Simulation summary

With scalar-relativistic ωB97M-V, we obtain for an isolated pair of neutral S and Ca atoms (lowest electronic state found, relative to the separate atoms) (remark: not checked against measurements) an interaction potential at an internuclear distance of 1 Å of 81.51 eV, an interaction potential at an internuclear distance of 1.1 Å of 52.00 eV, an interaction potential at an internuclear distance of 1.2 Å of 34.05 eV, an interaction potential at an internuclear distance of 1.3 Å of 23.12 eV, an interaction potential at an internuclear distance of 1.4 Å of 15.71 eV and an interaction potential at an internuclear distance of 1.5 Å of 10.19 eV.
Calculations on the scandium–tellurium neutral-atom pair in isolation (lowest electronic state found, relative to the separate atoms) with scalar-relativistic ωB97M-V (remark: not checked against measurements) yield an interaction potential at an internuclear distance of 1.2 Å of 81.31 eV, an interaction potential at an internuclear distance of 1.3 Å of 55.01 eV, an interaction potential at an internuclear distance of 1.4 Å of 37.34 eV, an interaction potential at an internuclear distance of 1.5 Å of 25.26 eV, an interaction potential at an internuclear distance of 1.6 Å of 16.43 eV and an interaction potential at an internuclear distance of 1.8 Å of 5.645 eV.
Calculations on the zirconium–gold neutral-atom pair in isolation (lowest electronic state found, relative to the separate atoms) with scalar-relativistic ωB97M-V (remark: not checked against measurements) yield an interaction potential at an internuclear distance of 0.8 Å of 683.4 eV, an interaction potential at an internuclear distance of 0.9 Å of 412.0 eV, an interaction potential at an internuclear distance of 1 Å of 252.9 eV, an interaction potential at an internuclear distance of 1.1 Å of 158.0 eV, an interaction potential at an internuclear distance of 1.2 Å of 99.96 eV and an interaction potential at an internuclear distance of 1.3 Å of 63.71 eV.
With scalar-relativistic r2SCAN, we obtain for the germanium–molybdenum neutral-atom pair in isolation (lowest electronic state found, relative to the separate atoms) (remark: not checked against measurements) an interaction potential at an internuclear distance of 2.2 Å of -1.696 eV.